β-GaSe; r²SCAN+rVV10; net spin moment: 0.00 μ_B/atom
Hg2Ge2Sb3P (C2, monoclinic); r²SCAN+rVV10; net spin moment: 0.00 μ_B/atom